Computed values

* β-phase Si3N4 (0001) surface with areal densities of 6.0 NH2/nm² and 6.0 NH/nm², band of the antisymmetric C-H stretch of CH2 bonded to two C (one mode per cell) at the reacting site after the step N-H* + Ru(EtCp)(dmpd) → N-Ru(EtCp)* + Hdmpd (dmpd = 2,4-dimethylpentadienyl), lateral cell size 1.5 nm²: DFT (PBEsol) (remark: not checked against measurements; the product may have lower forms) IR band intensity per simulation cell (electric field along the surface normal) 3.0 km/mol
* α-Al2O3 (space group R-3c), Mg on Al's site next to Si on Al's site, charge +1, spin 1/2, about C1 symmetry, nucleus: Al with 6 O at 1.83 to 2.05 Å, 2.05 Å from the atom with the most spin: HSE06 hybrid DFT (remark: the isotropic part lacks core polarization) isotropic hyperfine parameter a for ²⁷Al -9.24 MHz, ²⁷Al dipolar hyperfine coupling b (A∥ = a_iso + 2b) 0.85 MHz
* amorphous oxide of In and Zn in the atomic ratio 1:3, O atom (bonded to 2 In and 2 Zn; 3.91 Å from the defect) at an O vacancy holding one H (charge -1; as H on metal; the missing O was bonded to 1 In and 3 Zn; nearest metals Zn at 1.5 Å, Zn at 1.9 Å, In at 2.2 Å, Zn at 2.7 Å and Zn at 2.9 Å): LAK on r²SCAN geometries (remark: such values missed their lab check; a learned potential made the glass; it may ionize in a larger cell; metals trap two of the electrons, and in HSE06 such forms are almost never as stable as charge +1) C_Q(¹⁷O) -2.03 MHz
* amorphous oxide of In and Ga in the atomic ratio 1:2, Ga atom (neighbours O at 1.77, 1.86, 1.86 and 1.93 Å; nearest metal Ga at 3.15 Å), melt-quench model no. 7, without defects: r²SCAN ΔSCF (remark: not checked against measurements; a learned potential made the glass) ΔBE(Ga 2p) relative to the Ga mean in the defect-free film -0.18 eV